Calculations on P42/mnm SnO$_{2}$ containing 5.7×10²⁰ Se atoms/cm³ in place of 1.04% of the O atoms (neutral dopant array, unrelaxed cell (undoped r2SCAN lattice), site symmetry m, SOC off) with LAK on r2SCAN geometries (remark: not checked against measurements; another form is close in energy, and other methods may prefer it) yield a calculated mean energy of the lowest Se p level in the gap (above the valence band edge) of 0.21 eV, a calculated bottom of the lowest Se p level in the gap (above the valence band edge) of 0.20 eV, a calculated top of the lowest Se p level in the gap (above the valence band edge) of 0.23 eV, a filling of the lowest Se p level in the gap of 100 % and a share on Se of the lowest Se p level in the gap of 25 %.